polar o-HfO₂ co-doped on the cation sublattice with Ga (9.38%) and V (9.38%), no applied stress, one SQS realization with cell contents Hf₂₆Ga₃V₃O₆₄; r2SCAN (remark: not checked against measurements); lattice constant a 5.319 Å; lattice constant b 4.978 Å; lattice constant c 5.035 Å
substrate-free (011̄1) slab of 6 cation planes cut from hexagonal La₂O₃ (space group P-3m1), each face with 3 O swapped for 2 F apiece per 55 Å² cell, 2 × 1 lateral supercell, indexing cell 3.9 × 3.9 × 6.1 Å; r²SCAN+rVV10 (remark: not checked against measurements; the k-mesh can miss a band edge); ionisation energy (mean of both faces) 6.55 eV; electron affinity (mean of both faces) 2.27 eV; calculated band gap (counting any surface states) 4.28 eV
zinc-blende GeSi, pair made of an interstitial H atom and an interstitial O atom (Hᵢ–Oᵢ), ordered alloy, total magnetic moment 0 μB for q = +1 and 1 μB for q = 0, metastable configuration for q = 0; HISS (remark: one charge is never the lowest (negative U); one charge would lose its carrier to a band; depends on the cell's size); mass-weighted displacement ΔQ between the charge states (+1/0) 0.67 amu^½ Å; largest displacement of an atom between the charge states (+1/0) 0.04 Å
the reaction Rh(CH2CHCHCH2)(Cp)* + O* → Rh(CH2CHCCH2)(Cp)* + OH* on Rh(111) precovered with 10.2 O per nm², 1.57 nm² cell; rev-vdW-DF2 (remark: this method missed its lab check on clean surfaces' barriers; an adsorbate's ring lies on the surface, and has nearly left its metal; the barrier may be too high, as the path starts above the reactants' lowest state); activation barrier from the separately adsorbed reactants 1.90 eV
MoN [Pnma, #62], Arᵢ migration, Ar on the N site with that atom kicked out in the ground state, along the fastest diffusion direction, [010]; r²SCAN + harmonic transition-state theory (remark: not checked against measurements; the small cell strains the interstitial, raising its energy; the barrier along one axis is at rougher settings; one hop wasn't confirmed by a DFT saddle, so a barrier may be higher; most of the impurity would be trapped at vacancies, so a measured diffusivity would be lower); log10 of the diffusivity in m²/s (100 °C) -37.2; log10 of the diffusivity in m²/s (400 °C) -23.9; log10 of the diffusivity in m²/s (800 °C) -17.8; activation energy of diffusion (Arrhenius slope at 400 °C) 2.20 eV; log10 of the diffusion prefactor D0 in m²/s (400 °C) -7.5
the reaction SiH3* → SiH2* + H* on Ru/Si-terminated CsCl-type RuSi(110) precovered with 14.4 Si per nm², 0.97 nm² cell; harmonic transition-state theory on RPBE//rev-vdW-DF2 (remark: the surface itself rearranges; the barrier may be too high, as the path starts above the reactants' lowest state); log10 of the forward rate constant in s⁻¹ (200 °C) 0.0; log10 of the forward rate constant in s⁻¹ (300 °C) 2.0; log10 of the forward rate constant in s⁻¹ (400 °C) 3.4; log10 of the backward rate constant in s⁻¹ (300 °C, per site at unit coverages) 4.3
amorphous multicomponent oxide with In, Ga and Zn cations in a mole ratio of 5:1:6, O atom (bonded to 2 In and 2 Zn; 3.66 Å from the defect) at an O vacancy holding two H (charge 0; as one H on metal and a hydroxyl; the missing O was bonded to 2 In and 1 Ga; nearest metals Ga at 1.9 Å, In at 2.3 Å, In at 2.5 Å, Zn at 3.2 Å and Zn at 3.8 Å); r2SCAN (remark: not checked against measurements; a learned potential made the glass; it may ionize in a larger cell; with the core hole its sign may differ); initial-state O 1s binding-energy shift (relative to its element's mean in the defect-free film) 0.11 eV; initial-state O 1s binding-energy shift (relative to the same atom without the defect) -0.06 eV
Al₂Au [Fm3̄m, #225], substitutional K on the Al site (KAl), chemical-potential range limited by precipitation of the pure elements or by vacancies forming spontaneously, without other compounds as competing phases; r2SCAN (remark: not checked against measurements; may not be converged with the cell's size); solution energy (Au-rich, K from bulk K) 2.59 eV; solution energy (Al-rich, K from bulk K) 3.32 eV
the reaction Ni(iPr-dad)* → Ni* + iPr-dad* on Al-terminated Ni2Al3(10-11), iPr-dad: 1,4-diisopropyl-1,4-diazabutadiene; harmonic transition-state theory on optB88-vdW//rev-vdW-DF2 (remark: the same calculation in rev-vdW-DF2 missed its lab check on barriers; the barrier may be far too high, as the top wasn't joined to the reactant; no saddle, as the path falls straight to the products); log10 of the forward rate constant in s⁻¹ (200 °C) 8.1; log10 of the forward rate constant in s⁻¹ (300 °C) 8.9; log10 of the forward rate constant in s⁻¹ (400 °C) 9.6
α-cristobalite SiO₂(101) with a single-silanol density of 4.9 nm⁻², reaction Ge-O-H* + ZnEt2 → Ge-O-ZnEt* + C2H6 (next cycle's ligand exchange; following O-H* + GeCl4 → O-GeCl3* + HCl and then O-GeCl3* + H2O → O-GeCl2(OH)* + HCl and then O-GeCl2(OH)* + H2O → O-GeCl(OH)2* + HCl and then O-GeCl(OH)2* + H2O → O-Ge(OH)3* + HCl; the grafted Ge is bonded to one O of the surface), simulation box cross-sectional area: 1.63 nm2; HSE06-D3(BJ)//r²SCAN+rVV10 (remark: other bonds change too); calculated gap of the thin slab with its surface states (after the step, with any gaseous product gone) 5.41 eV; highest occupied level of the slab (after the step, with any gaseous product gone, relative to vacuum) -7.09 eV; lowest unoccupied level of the slab (after the step, with any gaseous product gone, relative to vacuum) -1.68 eV
monoclinic HfO₂(1̄11) ALD starting surface with 2.3 terminal hydroxyls and 2.3 bridging hydroxyls (OH) per nm², reaction O-H* + WCl5 → O-WCl4* + HCl (first ligand exchange), slab model with a 1.31 nm² lateral cell; HSE06-D3(BJ)//r²SCAN+rVV10 (remark: not checked against measurements; other bonds change too); adsorption energy before reaction (negative if bound) -3.68 eV
amorphous-phase Na₂Si₂O₅, reaction Na-O + NH3 → Na-NH2 + H-O of one molecule with one Na-O bond, for the bond with the lowest-energy transition state found; r²SCAN on r²SCAN+rVV10 geometries (remark: barely checked against measurements; a learned potential made the glass; probably about 0.2 eV too low, to judge by coupled cluster on molecules; the search is unsure in glasses with a metal); activation barrier (from the molecule's lowest state beside the bond) 0.99 eV